First-principles data

Calculations on the (11-20) face of Al3As2Sb (P3m1, trigonal) (t_film = 10.3 Å) with HSE06@PBE yield an ionization energy of 5.4 eV.
With DFT-PBE, we obtain for the (010) face of AgCu2Sn (P21/m, monoclinic) (t_film = 6.7 Å) a mean distance to the nearest neighbour of 2.686 Å, a distance between the film's outermost nuclei of 4.915 Å and a shortest distance between two atoms of 2.574 Å.
With DFT-PBE, we obtain for InGaAsSb (P3m1, trigonal) a volume of 30 Å³/atom.
With r2SCAN+D3(BJ), we obtain for Bi substituting for Zr in HfZrS4 (C2/m) (16.7% Bi) a lattice constant b of 3.682 Å, a lattice constant c of 6.382 Å, a mean distance from the doped site to its 6 nearest neighbours of 2.745 Å and a change in volume per atom of 0.520 %.